When ordered Si<sub>0.5</sub>Ge<sub>0.5</sub>Se<sub>2</sub>O<sub>6</sub> (No. 2) is calculated with optPBE-vdW, the energy of mixing from GeSe2O6 and SiSe2O6 in the P21/c structure is 1.569 meV/atom.